Be3Rh2Co2Si (space group P-4m2), (1 1 3)-oriented surface, spin polarization neglected by r2SCAN => surface energy 2.79 J m-2
AlAs0.25Sb0.75/Zn0.625Cd0.375Te on GaSb(110) by HSE06 + spin-orbit coupling => hole barrier from AlAs0.25Sb0.75 into Zn0.625Cd0.375Te 0.199 eV, computed band gap of AlAs0.25Sb0.75 1.46 eV, computed band gap of Zn0.625Cd0.375Te 1.63 eV
Ru/BAs (001) by r2SCAN => interfacial energy γ 1.31 J m-2
Mg/a-HfSiO4 stack by r2SCAN (remark: a learned potential made the glass; this method failed a lab check: effective work function on HfO₂) => WF_eff 3.62 eV
Os/GaAs (110) by r²SCAN with HSE06 band edges (remark: this method failed a lab check: a barrier's change between two contacts on one III–V crystal; this method failed a lab check: a barrier's change between two nitrides or other such compounds on Si or Ge) => n-type Schottky barrier 0.514 eV, p-type Schottky barrier 0.712 eV
TaHfC2 (space group P63/mmc) by r2SCAN => net spin moment 0.00 μ_B/atom
TaVB3 (space group Cmcm) by r2SCAN => net spin moment 0.00 μ_B/atom
C2/m NbAs2(20-1) on Fm-3m LiH(100) by r²SCAN+rVV10 (remark: this method failed a lab check: work of separation) => ideal work of separation (W_sep) 0.518 J m-2
Fm-3m DyH2(111) on R-3c Al2O3(0001) by r²SCAN+rVV10 with HSE06 band edges (remark: this method failed a lab check: a barrier's change between two metals on one substrate; 4f levels left out) => n-type Schottky barrier 3.58 eV, p-type Schottky barrier 4.62 eV
RbI (100)/orthorhombic CsPbBr3 (010) heterojunction by r²SCAN+rVV10 with HSE06 band edges => hole barrier from RbI into CsPbBr3 -0.746 eV, electron barrier from CsPbBr3 into RbI 2.19 eV
Al2Hf6O (space group Fm-3m), (1 1 0)-oriented surface by r2SCAN => work function φ 3.45 eV
LiF (100)/ScF3 (110) interface, lattice match 3 by r²SCAN+rVV10 => ideal work of separation (W_sep) 0.568 J m-2, shortest distance across the interface 1.86 angstrom, interfacial dipole energy -3.06 eV
trigonal GeO2 (10-10)/CuBS2 (103) heterojunction by r²SCAN+rVV10 with HSE06 band edges => hole barrier from GeO2 into CuBS2 -2.32 eV, electron barrier from CuBS2 into GeO2 0.371 eV
Ta3C2 (space group Fddd) by r2SCAN => computed band-gap energy 0.00 eV
Nb3Si (100)/Sr3BiN (100) interface by r²SCAN+rVV10 (remark: this method failed a lab check: work of separation) => ideal work of separation (W_sep) 2.02 J m-2
Pnma CaSnO3(010) on F-43m GaP(100), fit 2 by r²SCAN+rVV10 => ideal work of separation (W_sep) 1.67 J m-2, shortest distance across the interface 1.95 angstrom, interfacial dipole energy -0.183 eV
P42/mnm RuO2(101) on Pbcn AlTaO4(001), fit 2 by r²SCAN+rVV10 (remark: this method failed a lab check: work of separation) => ideal work of separation (W_sep) 2.77 J m-2
Fm-3m SrS(100) on I-42d CuInSe2(110) by r²SCAN+rVV10 with HSE06 band edges => hole barrier from SrS into CuInSe2 -0.650 eV, electron barrier from CuInSe2 into SrS 2.02 eV
L12 Ni3Ge (space group Pm-3m) by r2SCAN => ΔEf -0.24 eV per atom; vs measured: formation enthalpy -117 kJ/mol
Co2FeSi (110)/HgF2 (110) interface by r²SCAN+rVV10 (remark: this method failed a lab check: work of separation) => ideal work of separation (W_sep) 2.25 J m-2
Ta3CN2 (space group P-62m) by r2SCAN => atomic volume 11.0 Å^3/atom
HoRh (100) contact to tetragonal GeO2 (100) by r²SCAN+rVV10 with HSE06 band edges (remark: this method failed a lab check: a barrier's change between two metals on one substrate; 4f levels left out) => n-type Schottky barrier -0.198 eV, p-type Schottky barrier 3.95 eV
TaScB3 (space group Cmcm) by r2SCAN => crystallographic density Dx 8.24 g/cc, energy relative to competing phases 16 meV atom⁻¹, cohesive energy of the solid 7.00 eV per atom, density of states at the Fermi energy 0.27 per eV per atom
CdCl2 (0001)/trigonal La2O3 (0001) heterojunction, lattice match 3 by r²SCAN+rVV10 with HSE06 band edges => hole barrier from CdCl2 into La2O3 -2.46 eV, electron barrier from La2O3 into CdCl2 -2.87 eV
TiSi2 (010) [Cmcm]/SrS (100) interface by r²SCAN+rVV10 => shortest distance across the interface 2.30 angstrom, interfacial dipole energy 1.32 eV
monoclinic MoO2 (100)/Na2Te (111) interface by r²SCAN+rVV10 => shortest distance across the interface 2.18 angstrom, interfacial dipole energy 0.849 eV
Fm-3m Co(100) on R-3m B6O(01-12) by r²SCAN+rVV10 with HSE06 band edges (remark: this method failed a lab check: a barrier's change between two metals on one substrate) => n-type Schottky barrier 1.22 eV, p-type Schottky barrier 1.58 eV
WS2 (0001)/MgO2H2 (0001) heterojunction by r²SCAN+rVV10 with HSE06 band edges => hole barrier from WS2 into MgO2H2 0.518 eV, electron barrier from MgO2H2 into WS2 -4.52 eV
CaCN2 (01-12)/hexagonal GaN (11-20) heterojunction by r²SCAN+rVV10 with HSE06 band edges => hole barrier from CaCN2 into GaN 0.215 eV, electron barrier from GaN into CaCN2 1.87 eV
Be2Ni3Zr (space group Cmmm) by LDA => compression modulus 192 GPa
P42/nmc ZrO2(100) on Pna21 ZnGeN2(010) by r²SCAN+rVV10 => ideal work of separation (W_sep) 1.55 J m-2, shortest distance across the interface 1.74 angstrom, interfacial dipole energy -1.75 eV
KF (100)/BaCO3 (101) interface by r²SCAN+rVV10 => ideal work of separation (W_sep) 0.466 J m-2, shortest distance across the interface 2.59 angstrom, interfacial dipole energy -0.335 eV